Calculated properties

Crystal & Symmetry & Case & Functional & Remark & Result \\
\hline
AlN(000$\bar{1}$) covered with H & - & reaction GaCl(g) + H* → GaHCl* (insertion in a surface bond) at a surface N atom, θ(H) = 3/4 of atop sites, 1.00 nm² surface cell & HSE06-D3(BJ)//r2SCAN+rVV10 & its k-points omit Γ, so the gap may be too wide & calculated band gap of the thin slab before the reaction step (surface states included) 4.05 eV; highest occupied level of the slab relative to the vacuum level before the reaction -4.80 eV; E$_{LUMO}$ − E$_{vac}$ of the slab before reaction -0.75 eV; calculated band gap of the thin slab at the transition state (surface states included) 3.43 eV; calculated thin-slab band gap including surface states with the products adsorbed 4.67 eV \\
monoclinic hafnium oxide & P2$_1$/c & Ti$_{Hf}$-S$_{O}$ pair, charge -1, spin 1/2, on the O site with 3 Hf at a mean 2.08 Å, about C1 symmetry, nucleus: O with 3 Hf at 2.04 to 2.12 Å, 2.97 Å from the atom with the most spin & r2SCAN on HSE06 geometries & in a test radical the isotropic part was over 25% off the all-electron value & ¹⁷O A$_{iso}$ -8.96 MHz; axial component of the ¹⁷O hyperfine tensor, (A∥ − A$_{iso}$)/2 -1.72 MHz \\
tetragonal strontium titanate & - & Mo$_{Ti}$ center, total spin moment of 1 μB in the +1 charge state and 2 μB in the 0 charge state & DFT (r2SCAN) & depends on the cell's size; may include a distortion of the host itself; such values missed their lab check & Franck–Condon shift d$_{FC}$ in charge state +1, from the geometry of charge state 0 0.63 eV; S$_{HR}$ in charge state +1, from the geometry of charge state 0 14; accepting-mode phonon energy ħΩ for charge state +1, along the +1/0 configuration coordinate 30 meV; accepting-mode phonon energy ħΩ for charge state 0, along the +1/0 configuration coordinate 26 meV \\
free monolayer of h-BN & - & recoil ejection of B from the surface, kick 25° from the outward normal at a random open azimuth to the B atom, which has 3 B-N bonds to the surface and is outermost, 4.06 nm² cell at 0 K, one trajectory after a recoil of 21.0 eV & r2SCAN molecular dynamics & - & out-of-plane kinetic energy of the boron atom at 3.34 fs 15.00 eV; out-of-plane kinetic energy of the boron atom at 6.62 fs 10.50 eV; out-of-plane kinetic energy of the boron atom at 10.61 fs 6.68 eV; out-of-plane kinetic energy of the boron atom at 15.41 fs 4.89 eV; out-of-plane kinetic energy of the boron atom at 20.91 fs 3.38 eV; out-of-plane kinetic energy of the boron atom at 28.61 fs 1.96 eV \\